Simulation summary

With hybrid DFT (HSE06), we obtain for a native nitrogen interstitial in wurtzite AlN (q = +2, S = 1/2, approximately C1 symmetry) a combined contribution of all aluminum atoms to the net spin magnetisation of 0.07 electrons and a combined contribution of all nitrogen atoms to the net spin magnetisation of 0.93 electrons.

With r2SCAN on HSE06 geometries, we obtain for a vacancy of Al in theta-Al2O3 (C2/m) (charge +2, spin 3/2, on the Al site with 4 O at a mean 1.77 Å, about C1 symmetry) (remark: a lower, rearranged state exists; the state is in doubt; the ground state is unsure) a combined contribution of all aluminum atoms to the net spin magnetisation of -0.04 electrons and a combined contribution of all oxygen atoms to the net spin magnetisation of 3.04 electrons.